First-principles data

With PBEsol, we obtain for MnCuSi in Cm, No. 8 (remark: doubtful) an electronic DOS in a window of about ±0.4 eV centered on the Fermi energy of 0.578 states/eV per atom, an electron spin polarization in an energy window around EF of -21.27 % and a maximum local spin moment of 1.790 Bohr magnetons.
With PBEsol, we obtain for Mn4Bi3 in C2/m, No. 12 an electronic DOS in a window of about ±0.4 eV centered on the Fermi energy of 0.793 states/eV per atom, an electron spin polarization in an energy window around EF of -0.67 %, a shear modulus (VRH average) of 37.84 GPa, a Hill Young's modulus EH of 93.16 GPa, a maximum local spin moment of 3.506 Bohr magnetons and a polycrystalline Poisson's ratio ν (Hill average) of 0.231.
Calculations on CuMoO4 in P4/nbm, No. 125 with vdW-DF2 yield an electronic DOS in a window of about ±0.4 eV centered on the Fermi energy of 0.920 states/eV per atom and a maximum local spin moment of 0.001 Bohr magnetons.
Calculations on Sb3AsBi12 in R3m, No. 160 with rMS-RPBEl (remark: doubtful) yield an electronic DOS in a window of about ±0.4 eV centered on the Fermi energy of 0.211 states/eV per atom.
With LDA, we obtain for Zr5SSe8Te in P3m1 an electronic DOS in a window of about ±0.4 eV centered on the Fermi energy of 0.199 states/eV per atom.
With OFR2, we obtain for BaSrSi4 in P6/mmm, No. 191 an electronic DOS in a window of about ±0.4 eV centered on the Fermi energy of 0.515 states/eV per atom.
Calculations on PtAg15 in P-6m2, No. 187 with optPBE-vdW yield an electronic DOS in a window of about ±0.4 eV centered on the Fermi energy of 0.298 states/eV per atom.
Calculations on C8H6N2O2Te4 in P-1, No. 2 (-1% (010) biaxial strain) with r2SCAN yield an electronic DOS in a window of about ±0.4 eV centered on the Fermi energy of 0.086 states/eV per atom.